Calculated properties

formula; space group; system; functional; remark; result
the reaction Ru(chd)(CO)3* → Ru(cyclo[CH2CHCHCHCHCH])(CO)3* + H* on Al-terminated RuAl(100) precovered with 16.1 H per nm²; -; 1.61 nm² cell, chd: 1,3-cyclohexadiene; RPBE//rev-vdW-DF2; any barrier to entering the layer is left out; transition-state energy relative to the gas-phase reactant 1.10 eV
monoclinic ZrO2; P21/c; Sr on Zr's site next to a vacancy of O, charge -1, spin 1/2, on the O site with 3 Zr at a mean 2.09 Å, about C1 symmetry, nucleus: Zr with 6 O at 2.00 to 2.28 Å, 3.59 Å from the atom with the most spin; PBEsol on HSE06 geometries; -; site spin magnetisation (Voronoi-cell integration) 0.228 electrons